First-principles data

LuNbO3 (space group Ima2, orthorhombic), spin-paired calculation / r²SCAN+rVV10 / volume 12 Å³ per atom
Al3Ti4N7 (space group P3m1) / DFT (r2SCAN) / density 4.41 g/cm³ / energy above competing phases 117 meV/atom / cohesive energy 6.19 eV/atom / states at Fermi level 0.24 per eV per atom